According to GAM, SnGeSi4 (I-4m2) has a lowest optical phonon at the zone centre (negative if imaginary) of 92.61 cm⁻¹.
According to r²SCAN, Mg6SO3Se2 (P1) (under biaxial strain of +3% in the (100) plane, other dimensions fixed) has a lowest optical phonon at the zone centre (negative if imaginary) of 79.45 cm⁻¹, a mean electronic relative permittivity of 3.970 and a long-wavelength refractive index (mean over directions) of 1.993.
At the GGA-PBEsol level, BaPbWO6 (P312) shows a lowest optical phonon at the zone centre (negative if imaginary) of 28.70 cm⁻¹, a mean electronic relative permittivity of 5.073 and a long-wavelength refractive index (mean over directions) of 2.252.
According to HSE, TaGe2 (tantalum digermanide) (P6222) (pressure: 10 GPa) has a lowest optical phonon at the zone centre (negative if imaginary) of 82.40 cm⁻¹.
According to MACE-MPA-0 (machine-learned potential), WMoRhCu (Pmmm) (on the lattice of WMoRhPt) has a lowest optical phonon at the zone centre (negative if imaginary) of 47.02 cm⁻¹.
According to GGA-PBEsol, Mg4Zn2S3Se3 (P3m1) has a lowest optical phonon at the zone centre (negative if imaginary) of 28.70 cm⁻¹, a mean electronic relative permittivity of 5.168 and a long-wavelength refractive index (mean over directions) of 2.273.
According to GGA-PBEsol, BaNiO3 (P63mc) (+2% biaxial strain in the (0001) plane) has a lowest optical phonon at the zone centre (negative if imaginary) of 50.88 cm⁻¹.
At the GGA-PBEsol level, ordered In0.75Al0.25As0.75Sb0.25 (Pmm2) (pressure: 1 GPa) shows a lowest optical phonon at the zone centre (negative if imaginary) of 36.68 cm⁻¹.
At the PET-MAD-S 1.6 (machine-learned potential) level, CaCdGa3 (I-4m2) shows a lowest optical phonon at the zone centre (negative if imaginary) of 55.20 cm⁻¹.
According to rVV10, Pd2PtSn (P4/mmm) ((001) plane strained biaxially by -1.5%) has a lowest optical phonon at the zone centre (negative if imaginary) of 87.95 cm⁻¹.
At the GGA-PBEsol level, WO3 (P-421m) (-1.5% biaxial strain in the (001) plane) (remark: doubtful: the cell's symmetry or starting geometry may have kept it from a lower structure) shows a lowest optical phonon at the zone centre (negative if imaginary) of -153.7 cm⁻¹.
At the PET-MAD-S 1.6+D3(BJ) (machine-learned potential) level, Ca2In2S5 (P-3m1) ((0001) plane strained biaxially by -0.8%) shows a lowest optical phonon at the zone centre (negative if imaginary) of 26.84 cm⁻¹.
According to CHGNet 0.3.0 (machine-learned potential), Fe5NiGa2 (I4/mmm) ((100) plane strained biaxially by -3%) has a lowest optical phonon at the zone centre (negative if imaginary) of -76.71 cm⁻¹.
At the r²SCAN level, Y2Ag3 (I4/mmm) (lattice fixed to that of Sc2Ag3) shows a lowest optical phonon at the zone centre (negative if imaginary) of 103.2 cm⁻¹.
According to GGA-PBEsol, ordered CsCdBr0.5Cl2.5 (Cm) (lattice fixed to that of Cs2Pb2BrCl5) has a lowest optical phonon at the zone centre (negative if imaginary) of -33.67 cm⁻¹, a mean electronic relative permittivity of 3.232 and a long-wavelength refractive index (mean over directions) of 1.798.
According to GGA-PBEsol, Hg2Al (P63mc) has a lowest optical phonon at the zone centre (negative if imaginary) of 50.20 cm⁻¹.
At the PET-OMat-S (machine-learned potential) level, Ag2CdSnTe4 (I-42m) shows a lowest optical phonon at the zone centre (negative if imaginary) of 28.85 cm⁻¹.
According to r²SCAN, ordered In0.4Ga0.2Al0.4N (Imm2) has a lowest optical phonon at the zone centre (negative if imaginary) of 92.47 cm⁻¹, a mean lattice thermal conductivity at 300 K of 81.87 W/(m K) and a mean lattice thermal conductivity at 300 K with a single isotope of each element of 83.83 W/(m K).
At the r²SCAN level, Co2SbAsSe2 (P21) shows a lowest optical phonon at the zone centre (negative if imaginary) of 115.1 cm⁻¹.
According to MACE-MPA-0 (machine-learned potential), GeSiC (P3m1) (uniaxially strained by -2% along [0001]) has a lowest optical phonon at the zone centre (negative if imaginary) of 87.56 cm⁻¹.
At the rev-vdW-DF2 level, AlBN2 (Pm) shows a lowest optical phonon at the zone centre (negative if imaginary) of 273.5 cm⁻¹, a mean lattice thermal conductivity at 300 K of 67.42 W/(m K) and a mean lattice thermal conductivity at 300 K with a single isotope of each element of 68.17 W/(m K).
At the PET-OMAD-S (machine-learned potential) level, BaAg2AlS4 (I222) shows a lowest optical phonon at the zone centre (negative if imaginary) of 45.45 cm⁻¹.
According to rev-vdW-DF2, BSeF (R3m) has a lowest optical phonon at the zone centre (negative if imaginary) of 203.1 cm⁻¹.
According to GGA-PBEsol, BeCd4S2Se3 (Imm2) has a lowest optical phonon at the zone centre (negative if imaginary) of 31.04 cm⁻¹.
At the GGA-PBEsol level, BeZn2Te3 (Imm2) shows a lowest optical phonon at the zone centre (negative if imaginary) of 55.78 cm⁻¹.
At the HSE06+D3(BJ) level, Al2Se5 (C2/m) (uniaxially strained by -1% along [010]) shows a lowest optical phonon at the zone centre (negative if imaginary) of -91.05 cm⁻¹.
According to PET-OMat-S (machine-learned potential), InBSb2 (P-4m2) (uniaxially strained by -1% along [100]) has a lowest optical phonon at the zone centre (negative if imaginary) of 28.87 cm⁻¹.
At the r²SCAN level, WAu (Cmme) (lattice fixed to that of NbAu) shows a lowest optical phonon at the zone centre (negative if imaginary) of -82.43 cm⁻¹.
At the PET-OMat-S (machine-learned potential) level, MgZn2Al3 (Cmmm) shows a lowest optical phonon at the zone centre (negative if imaginary) of 83.40 cm⁻¹.
At the r²SCAN level, In5GaP6 (P-4m2) shows a lowest optical phonon at the zone centre (negative if imaginary) of 50.11 cm⁻¹ and a lattice thermal conductivity across the c axis at 300 K of 40.49 W/(m K).
According to GAM, CsCo2P2 (I4/mmm) has a lowest optical phonon at the zone centre (negative if imaginary) of 61.23 cm⁻¹.
At the rVV10 level, HfZrPtS6 (P3m1) shows a lowest optical phonon at the zone centre (negative if imaginary) of 23.23 cm⁻¹.